Simulation summary

Task: estimate the r²SCAN result for tetragonal Fe1 Mo1 V2 (P4/mmm, no. 123).
Answer: wavelength (dip in reflectance) 420 nm and reflectance (dip in reflectance) 57 %

Q: What does r²SCAN give for monoclinic Mg1 Zn11 Zr1 (C2/m, no. 12)?
A: The wavelength (dip in reflectance) is 670 nm and the reflectance (dip in reflectance) is 59 %.

Q: What does r²SCAN give for orthorhombic Cu1 Hf1 Pt1 (Cmcm, no. 63)?
A: The wavelength (dip in reflectance) is 490 nm and the reflectance (dip in reflectance) is 39 %.

Q: What does r²SCAN give for cubic Ag1 Au1 Mg1 Ti1 (F-43m, no. 216)?
A: The wavelength (dip in reflectance) is 460 nm and the reflectance (dip in reflectance) is 40 %.

Q: What does r²SCAN give for tetragonal Co4 Fe3 Zn1 (P4/mmm, no. 123)?
A: The wavelength (dip in reflectance) is 490 nm and the reflectance (dip in reflectance) is 54 %.

Q: What does r²SCAN+rVV10 give for tetragonal Ag4 Bi1 Sb3 Sr2 (P-4m2, no. 115)?
A: The wavelength (dip in reflectance) is 680 nm and the reflectance (dip in reflectance) is 33 %.

Task: estimate the r²SCAN result for rhombohedral Li1 O8 (R-3m, no. 166).
Answer: wavelength (dip in reflectance) 640 nm and reflectance (dip in reflectance) 3 %

Q: What does r²SCAN give for tetragonal Ba1 Cu1 N1 (P42/mmc, no. 131)?
A: The wavelength (dip in reflectance) is 430 nm and the reflectance (dip in reflectance) is 25 %.

Task: estimate the r²SCAN+rVV10 result for tetragonal Bi4 Pd3 Rh1 Sr2 (P-4m2, no. 115).
Answer: wavelength (dip in reflectance) 530 nm and reflectance (dip in reflectance) 34 %

Task: estimate the r²SCAN+rVV10 result for tetragonal Co1 La4 Sb2 (I4/mmm, no. 139).
Answer: wavelength (dip in reflectance) 500 nm and reflectance (dip in reflectance) 38 %

Task: estimate the r²SCAN result for tetragonal Ag1 Ga2 Mg1 (P4/mmm, no. 123).
Answer: wavelength (dip in reflectance) 670 nm and reflectance (dip in reflectance) 72 %

Q: What does r²SCAN give for monoclinic Ga4 Ge2 Y3 (C2/m, no. 12)?
A: The wavelength (dip in reflectance) is 420 nm and the reflectance (dip in reflectance) is 47 %.